compound	space group	case	method	remark	substitution energy [eV]
La$_{2}$Pt$_{4}$CuSi$_{3}$	C222, #21	Ru replacing Pt (RuPt) (site 1 of 3), 1/12 substitution	SevenNet-l3i5 (machine-learned potential)	doubtful	0.35
SrPtGa$_{3}$	I4mm, #107	Ag replacing Pt (AgPt), 1/5 substitution	DFT-r2SCAN	-	1.70
Sn$_{3}$Ge$_{2}$Se$_{10}$	P$\bar{3}$m1, #164	Pb replacing Sn (PbSn) (site 2 of 2), 1/9 substitution	MACE-MPA-0 (machine-learned potential)	doubtful: it includes the strain energy of another functional's geometry	1.20
HfMoN	P4/nmm, #129	Se replacing N (SeN), 1/8 substitution	optB88-vdW	doubtful: it includes the strain energy of another functional's geometry	5.25
Ruddlesden–Popper Sr3Ti2O7	I4/mmm	Re substituting for Sr (9-fold site), 1 in 12	BLYP	doubtful: it includes the strain energy of another functional's geometry	8.17
MgCd$_{4}$S$_{2}$Se$_{3}$	Cm, #8	Zn replacing Cd (ZnCd) (site 2 of 4), 1/12 substitution	r2SCAN+D3(BJ)-ATM	-	-0.10
C-type La$_{2}$O$_{3}$	-	Pb replacing La (PbLa) (site 1 of 2), 1/16 substitution	DFT-r2SCAN	doubtful: it includes the strain energy of another functional's geometry	7.29
CrTi$_{2}$MoN$_{4}$	P3m1, #156	Co replacing Cr (CoCr), 1/4 substitution	PET-OMat-S (machine-learned potential)	-	2.13
Ba2NiSbO6	Fm-3m	Si substituting for Sb, 1 in 4	r2SCAN+SOC	-	-1.03
Ag$_{8}$Sn$_{3}$	C2/m, #12	Sb replacing Sn (SbSn) (next to 11 Ag and 1 Sn), 1/9 substitution	vdW-DF	doubtful: it includes the strain energy of another functional's geometry	0.15
Au$_{3}$Cu	Pm$\bar{3}$m, #221	As replacing Au (AsAu), 1/24 substitution	DFT-PBEsol	-	0.66
L10 VIr	P4/mmm, #123	Zn replacing vanadium (Zn$_{V}$), 1/16 substitution	r2SCAN+SOC	doubtful: it includes the strain energy of another functional's geometry	0.72
beta-Ge3N4	P63/m	Se substituting for Ge, 1 in 18	DFT-PBEsol	-	4.92
Ca$_{5}$Ir$_{3}$O$_{12}$	P$\bar{6}$2m, #189	Mn replacing Ir (MnIr), 1/6 substitution	DFT-PBEsol	doubtful: the cells may be in different spin or electronic states, so their differences needn't come from the stated change	-2.69
YI$_{3}$	-	Hf replacing Y (HfY) in a sheet, 1/8 substitution	DFT (LDA)	doubtful: it includes the strain energy of another functional's geometry	2.97
TlSbSe2	P1	S substituting for Se (site 2 of 4), 1 in 24	DFT-PBEsol	-	-0.01